formula & symmetry & system & functional & computed band gap [eV] \\
\hline
tetragonal CrMn₂Al₅ & No. 139 & - & PBEsol+DMFT & 0.0 \\
rhombohedral Zr₂Mo₂CrC₅ & No. 160 & -2% uniaxial strain along [0001] & DFT-PBEsol & 0.0 \\
Hf3Cr2C2N3 & R3m & on the lattice of Ti3Cr2C2N3 & DFT (r2SCAN) & 0.0 \\
trigonal MgZn₅Se₆ & No. 156 & on the lattice of MgZn5S6 & PBE0@PBE & 3.9 \\